Calculations on the reaction Ti(CH3)(NH2)Cl3* → Ti(CH3)Cl3* + NH2* on N/Ti-terminated TiN(100) with RPBE//rev-vdW-DF2 yield an activation barrier relative to the adsorbed reactant of 1.18 eV.

With rev-vdW-DF2, we obtain for C2H2* → 2 CH* on CO-precovered Rh(111) (6.0 CO/nm²) (periodic surface cell of 1.01 square nanometres) (remark: this method missed its lab check on clean surfaces' barriers) an activation barrier relative to the adsorbed reactant of 0.71 eV and a reverse reaction barrier with respect to separately adsorbed products of 1.06 eV.

With RPBE//rev-vdW-DF2, we obtain for CN* ⟶ C* + N* on Mo5Si3(110) with Si termination an activation barrier relative to the adsorbed reactant of 2.25 eV.

Calculations on the dissociation of adsorbed Ru(PF3) into adsorbed Ru and adsorbed PF3 on the Ru(0001) surface at an initial oxygen coverage of 9.8 atoms/nm² (periodic surface cell of 1.02 square nanometres) with rev-vdW-DF2 (remark: this method missed its lab check on clean surfaces' barriers; the barrier may be too high, as the path starts above the reactants' lowest state; the saddle has no imaginary mode on a rigid slab) yield an activation barrier relative to the adsorbed reactant of 1.21 eV.

Calculations on the reaction SiH4* → SiH3* + H* on Co/Si-terminated CoSi(100) with rev-vdW-DF2 (remark: this method missed its lab check; the saddle has no imaginary mode on a rigid slab; it probably has a faster way to split; the saddle is mainly another motion than the bond's breaking) yield an activation barrier relative to the adsorbed reactant of 0.09 eV and a transition-state energy referenced to the vapour-phase reactant of -0.98 eV.

Calculations on the reaction cyclo[CCCHCHCH]* → CHCHCHCC* on Ni/Si-terminated NiSi(111) precovered with 13.0 Si per nm² (periodic surface cell of 1.16 square nanometres) with optB88-vdW//rev-vdW-DF2 (remark: the same calculation in rev-vdW-DF2 missed its lab check on clean surfaces' barriers; the surface itself rearranges) yield an activation barrier relative to the adsorbed reactant of 2.06 eV, a reverse activation barrier from the adsorbed product of 1.04 eV and a transition-state destabilisation relative to the clean surface, both energies referenced to the gas (positive = less stable) of 0.02 eV.

With rev-vdW-DF2, we obtain for the reaction CH2CHC* → CHCHC* + H* on Si-terminated tetragonal MoSi2(112) (remark: this method missed its lab check) an activation barrier relative to the adsorbed reactant of 1.52 eV.

Calculations on the reaction CH3CH* → CH3* + CH* on Si-terminated CoSi2(111) with r²SCAN+rVV10//rev-vdW-DF2 (remark: the same calculation in rev-vdW-DF2 missed its lab check) yield an activation barrier relative to the adsorbed reactant of 2.20 eV.

Calculations on the reaction BN* → B* + N* on Al-terminated Al3Ti(110) with optB88-vdW//rev-vdW-DF2 (remark: the same calculation in rev-vdW-DF2 missed its lab check) yield an activation barrier relative to the adsorbed reactant of 1.14 eV.

Calculations on the elementary step Al(CH3CH(CH2)CH3)2Cl* → Al(CH3CH(CH2)CH3)2* + Cl* on the Al termination of θ-CuAl2(001) with optB88-vdW//rev-vdW-DF2 (remark: the same calculation in rev-vdW-DF2 missed its lab check) yield an activation barrier relative to the adsorbed reactant of 0.29 eV and a transition-state energy referenced to the vapour-phase reactant of -1.46 eV.

With r²SCAN+rVV10//rev-vdW-DF2, we obtain for the elementary step MoHO2F* + * → MoO2F* + H* on Mo(110) (remark: the same calculation in rev-vdW-DF2 missed its lab check) an activation barrier relative to the adsorbed reactant of 0.19 eV.

With optB88-vdW//rev-vdW-DF2, we obtain for the reaction CH2CC* → CH2* + C2* on Cu(111) (remark: the same calculation in rev-vdW-DF2 missed its lab check) an activation barrier relative to the adsorbed reactant of 2.05 eV.

With RPBE//rev-vdW-DF2, we obtain for the reaction Ni(CH3CH(CH2)NC(CH3)NCH(CH3)CH3)(iPr-amd)* → Ni(iPr-amd)* + CH3CH(CH2)NC(CH3)NCH(CH3)CH3* on Al/Ni-terminated NiAl(110) (iPr-amd: N,N'-diisopropylacetamidinate) an activation barrier relative to the adsorbed reactant of 0.01 eV.

With RPBE//rev-vdW-DF2, we obtain for the formation of CH3* and OH* from CH3OH* on (021)-oriented C49-TiSi2 with silicon termination (axis convention a < c < b) (remark: a structure isn't fully relaxed; a lower path, on which other bonds change too, may exist) an activation barrier relative to the adsorbed reactant of 0.81 eV and a transition-state energy referenced to the vapour-phase reactant of 0.76 eV.

Calculations on the reaction AlF3* → AlF2* + F* on Al/Ir-terminated IrAl(110) with r²SCAN+rVV10//rev-vdW-DF2 (remark: the same calculation in rev-vdW-DF2 missed its lab check) yield an activation barrier relative to the adsorbed reactant of 0.88 eV and a transition-state energy referenced to the vapour-phase reactant of -1.61 eV.

Calculations on the elementary step CH3CHCHCH2* + * → CH2CHCHCH2* + H* on Ir(111) with RPBE//rev-vdW-DF2 yield an activation barrier relative to the adsorbed reactant of 0.77 eV.

Calculations on the reaction AlH2* → AlH* + H* on Pt(111) with RPBE//rev-vdW-DF2 (remark: a bond is so stretched that an adsorbate may be little more than its pieces) yield an activation barrier relative to the adsorbed reactant of 0.04 eV.

Calculations on CH3C(CH2)CH3* dissociation to CH3CCH3* + CH2* on Si-terminated WSi2(112) (tetragonal phase) with RPBE//rev-vdW-DF2 yield an activation barrier relative to the adsorbed reactant of 1.58 eV and a transition-state energy referenced to the vapour-phase reactant of 1.29 eV.

Calculations on the reaction cyclo[CH(SiCl)CHCHCHCH]* → cyclo[CH(Si)CHCHCHCH]* + Cl* on Si-terminated TiSi(210) (axes b < c < a) with r²SCAN+rVV10//rev-vdW-DF2 (remark: the same calculation in rev-vdW-DF2 missed its lab check) yield an activation barrier relative to the adsorbed reactant of 0.31 eV.

With r²SCAN+rVV10//rev-vdW-DF2, we obtain for the reaction CH3NCCH* → CH2NCCH* + H* on Al/Co-terminated CoAl(110) (remark: the same calculation in rev-vdW-DF2 missed its lab check; the slab's lower magnetic state isn't used) an activation barrier relative to the adsorbed reactant of 0.73 eV.

Calculations on the reaction CH3CH* → CH3* + CH* on Si-terminated NiSi2(111) with RPBE//rev-vdW-DF2 yield an activation barrier relative to the adsorbed reactant of 2.03 eV.

Calculations on the reaction CH2N* → HCN* + H* on Mo/N-terminated β-Mo2N(001) with rev-vdW-DF2 (remark: this method missed its lab check) yield an activation barrier relative to the adsorbed reactant of 0.44 eV.

Calculations on the reaction H2* → 2 H* on Co(0001) with optB88-vdW//rev-vdW-DF2 (remark: the same calculation in rev-vdW-DF2 missed its lab check; a stray imaginary mode, so a lower structure may lie near; it probably has a faster way to split; DFT didn't follow the whole path) yield an activation barrier relative to the adsorbed reactant of 0.21 eV and a transition-state energy referenced to the vapour-phase reactant of -0.01 eV.

Calculations on the reaction Si2* → 2 Si* on Si-terminated MnP-type RhSi(011) (axes b < a < c) with optB88-vdW//rev-vdW-DF2 (remark: the same calculation in rev-vdW-DF2 missed its lab check) yield an activation barrier relative to the adsorbed reactant of 0.10 eV.

Calculations on the elementary step CH2CC* + * → CHCC* + H* on Ni(111) with rev-vdW-DF2 (remark: this method missed its lab check) yield an activation barrier relative to the adsorbed reactant of 0.93 eV.

With rev-vdW-DF2, we obtain for the surface dissociation step AlHF2* + * → AlF2* + H* on Al/Rh-terminated RhAl(110) (remark: this method missed its lab check) an activation barrier relative to the adsorbed reactant of 0.03 eV and a transition-state energy referenced to the vapour-phase reactant of -2.60 eV.

Calculations on the reaction Al(EtCp)(CH3)2* → Al(EtCp)(CH3)* + CH3* on Al-terminated RuAl(100) with RPBE//rev-vdW-DF2 yield an activation barrier relative to the adsorbed reactant of 0.80 eV and a transition-state energy referenced to the vapour-phase reactant of 0.58 eV.

With RPBE//rev-vdW-DF2, we obtain for Al(CH3CH(CH2)CH3)2F → Al(CH3CH(CH2)CH3)2 + F (all species adsorbed, Al3Ta(110), Al termination) (remark: the top lies below the separated reactants or products) an activation barrier relative to the adsorbed reactant of 0.62 eV and a transition-state energy referenced to the vapour-phase reactant of 0.13 eV.

Calculations on CHOH(a) → CH(a) + OH(a) at the Si-terminated NbSi2(10-12) surface with r²SCAN+rVV10//rev-vdW-DF2 (remark: the same calculation in rev-vdW-DF2 missed its lab check; the surface itself rearranges) yield an activation barrier relative to the adsorbed reactant of 0.64 eV.